HSE06 run on bixbyite yttria, H in an interstitial position complexed with a Ge atom occupying an Y lattice site (H(i)–Ge(Y)), charge -1, spin 1/2, on the Y site with 6 O at a mean 2.28 Å, about C1 symmetry, nucleus: O with 3 Y at 2.17 to 2.24 Å, 3.18 Å from the atom with the most spin (remark: this charge is never the stable one) finished: principal component of A(¹⁷O) with the smallest absolute value = -6.98 MHz, ¹⁷O HFC principal value Aii (second largest in magnitude) = -7.11 MHz, ¹⁷O HFC principal value Aii (greatest in magnitude) = -15.2 MHz, A_iso^core(¹⁷O) = 2.06 MHz